Calculated properties

(CH3)2NNH2 on PF3/Mo(110) at a precoverage of 3.6 PF3/nm², 1.12 nm² cell
functional: RPBE//rev-vdW-DF2
remark: the same calculation in rev-vdW-DF2 missed its lab check on clean surfaces
adsorption energy E_ads (negative = bound): -0.68 eV
coverage-induced change in adsorption energy from the clean surface (positive if weaker): -0.06 eV